Computed values

MgCd3STe3 (R3m) was studied in PBEsol+U, where its calculated lowest direct band-gap energy E_dir equals 0.473 eV.

TlBiF6 (R-3m) was studied in QSGW, where its calculated lowest direct band-gap energy E_dir equals 6.382 eV.